First-principles data

Within transition-state theory on ωB97M-V//r²SCAN+rVV10, (cyclopentadienyl)tris(dimethylamido)hafnium adsorbed on a full inhibitor layer of butyltrihydroxysilane (bound by Si(nBu)(OH)3 + H* → SiC4H11O2* + H2O; 2.8 per nm²) on amorphous SiO2 surface bearing 4.1 OH groups per nm² (simulation cell cross-section 1.45 nm²) (remark: not checked against measurements; one patch of a glass that a learned potential made; the slab has a lower form; with estimated vibrations) is found to have a Arrhenius activation energy of molecular desorption (250 °C) of 1.02 eV, a log10 of the rate constant of molecular desorption in s⁻¹ (150 °C) of 6.9, a log10 of the rate constant of molecular desorption in s⁻¹ (250 °C) of 9.3 and a log10 of the rate constant of molecular desorption in s⁻¹ (350 °C) of 10.8.